C₆Ta₅Zr (space group P2/m) ((001) biaxial strain, ε = -1%) was studied in DFT-PBEsol, where its average volume per atom equals 11.1 Å3/atom.
Co₂PtSi₄Ti (space group Pm) (-1% axial strain in the [100] direction) was studied in PET-OMat-S (machine-learned potential), where its strain energy Es equals 0.480 meV/atom and its uniaxial tensile stress (negative in compression) equals -1.099 GPa.
Fe3Ni2 (space group C2/m) (+1.2% biaxial strain in the (100) plane) was studied in CHGNet 0.3.0 (machine-learned potential) (remark: doubtful: this method may have relaxed the cell to another structure than the given one), where its strain energy Es equals 1.707 meV/atom and its average of the two in-plane principal stresses (tension taken as positive) equals 2.079 GPa.
N₈VZr₇ (space group P-3m1) was studied in optB88-vdW, where its average DOS within approximately ±0.4 eV of the Fermi level equals 0.355 states/eV per atom, its near-EF spin polarization equals 15.12 % and its maximum spin magnetic moment on a single atom equals 1.594 μB.